Simulation summary

| formula | symmetry | theory | remark | mixing energy relative to PtSe2 and TiSe2 in the P-3m1 structure [meV per atom] |
|---|---|---|---|---|
| TiPtSe4 | C2/m, #12 | vdW-DF2 | doubtful: it includes the strain energy of another functional's geometry | 18.69 |